When a surface Ti atom (bonded to 8 Si, and to C of the adsorbate; level with the adsorbate-free surface's top heavy atom) beside intact adsorbed pyridine on clean C54 TiSi$_{2}$(001) surface (coverage 0.64 per nm²) is calculated with r2SCAN ΔSCF on r2SCAN+rVV10 geometries (remark: its lab check passed, but had no case like this; the thin slab distorts; the surface is metastable, as it has a lower form; its calibration, in a metal, may not carry over), the core-level Ti 2p3/2 binding energy (from the Fermi level, calibrated to one measured line) is 453.86 eV.